Within v2-sregTM, hexagonal TiNbMo$_{2}$N$_{4}$ (P-6m2) is found to have a DOS near E$_{F}$ (about ±0.4 eV) of 0.386 states/eV per atom.
The $\mathrm{Pt_{Ag}}$ defect (13-fold site) in tetragonal Ag$_{2}$Cu (P4/nmm) (site fraction 1/16) was studied in DFT-PBEsol, where its DOS near E$_{F}$ (about ±0.4 eV) equals 0.284 states/eV per atom.
tetragonal Mo$_{2}$P (I4/mcm) was studied in optB88-vdW, where its DOS near E$_{F}$ (about ±0.4 eV) equals 0.741 states/eV per atom.
Within r2SCAN+SOC, the $\mathrm{Sc_{V}}$ defect in TaV$_{2}$ Laves phase (Fd-3m) (site fraction 1/16) is found to have a DOS near E$_{F}$ (about ±0.4 eV) of 1.250 states/eV per atom.